Calculated properties

We ran rev-vdW-DF2 on Pt2 S8 Sn1 V1 (space group No. 156) and found that its net magnetic moment μ is 0.09 μB per atom.

When Hf1 Ni5 Y4 (space group No. 123) is calculated with r2SCAN, the density ρ is 7.470 g/cm^3, the average nearest-neighbour interatomic distance is 2.830 Å, the length of lattice vector a is 3.307 Å, the length of lattice vector c is 16.82 Å and the mean distance between the Ni site and its first-shell neighbors is 3.049 Å.

We ran HSE12 on Cr1 Mo5 Ta6 (space group No. 71) ((010) in-plane biaxial strain of +1.5%) and found that its D(E) averaged from about 0.4 eV below to about 0.4 eV above E_F is 0.649 states/eV per atom.

When Ag2 Au1 Cu4 In2 (space group No. 12) is calculated with LDA (remark: doubtful: it includes the strain energy of another functional's geometry), the formation energy is 0.01 eV/atom.

We ran LDA on InGa2TeSe2 (space group P3m1) (at 2 GPa) (remark: doubtful: the gap is so narrow that the bands may be crossed or inverted) and found that its computed E_g is 0.10 eV.

When Al2 B2 Fe1 (space group No. 127) is calculated with optB86b-vdW, the computed E_g is 0.00 eV.

When ordered Cd0.5Zn0.5S (space group No. 38) is calculated with OFR2, the volume per atom is 19.4 Å³ per atom.

We ran PBEsol+DMFT on Ca3 Nb2 O9 Sn1 (space group No. 164) and found that its max. long-lived d moment (PM state) is 0.304 μ_B, its maximum short-time (τ = 0) d-shell moment is 1.501 μ_B and its mass enhancement factor is 1.316.